Calculations on cubic Sc2AgGa [No. 225] with r²SCAN yield an average Sc Bader charge of 1.50 e, an average Ag Bader charge of -1.41 e and an average Ga Bader charge of -1.59 e. With r²SCAN+U, we obtain for monoclinic V2P3O10 [No. 11] an EFG tensor eigenvalue Vzz for V of -5.57 ×10²¹ V/m², an EFG asymmetry parameter η at the V site of 0.32, a magnitude of CQ(V) of 7.01 MHz and a V NQR frequency ν_NQR (highest line) of 1.49 MHz. Calculations on B2 RhGa [Pm-3m] with r²SCAN yield a modulus of rigidity (G) of 77.2 GPa, a tensile modulus of 206 GPa, a Poisson's ratio ν of 0.34, a theoretical density of 10.6 g/cm³, an inverse volume compressibility of 211 GPa and a universal anisotropy of 0.01. With r²SCAN+rVV10, we obtain for monoclinic RbNa2Te2 [No. 11] a visible transmittance T_vis at a film thickness of 10 nm of 91 %, a width of the hyperbolic frequency range of 1.15 eV and a mean ε2 over 800–2500 nm (interband only, no Drude term) of 0.08. Calculations on rhombohedral TiVWCo9 [No. 160] with r²SCAN yield a Ti spin moment magnitude (with SOC) of 0.51 Bohr magnetons, a V spin moment magnitude (with SOC) of 1.13 Bohr magnetons, a W spin moment magnitude (with SOC) of 0.34 Bohr magnetons and a total spin magnetic moment with spin-orbit coupling of 5.79 μB per formula unit. With r²SCAN, we obtain for ScTi3Ir4 [P4/mmm] a mean Bader basin volume V_Bader of Sc of 9.4 Å^3, a mean Bader basin volume V_Bader of Ti of 9.0 Å^3 and a mean Bader basin volume V_Bader of Ir of 21.6 Å^3. With r²SCAN, we obtain for FeNi7Pd2 [P2/m] an average Fe Bader charge of 0.51 e, an average Ni Bader charge of 0.01 e and an average Pd Bader charge of -0.29 e. Calculations on Ra3Cr2H12 [P-3m1] with r²SCAN yield an electron effective mass m* of 1.60 m_e.